- a-InGaZnO₄ (low density, 4.75 g/cc), Zn atom (bonded to 4 O at 1.87 to 2.11 Å), quenched, defect-free, sample ID 3: LAK on r2SCAN geometries (remark: such values missed their lab check; a learned potential made the glass) ⁶⁷Zn NQCC (C_Q) -28.1 MHz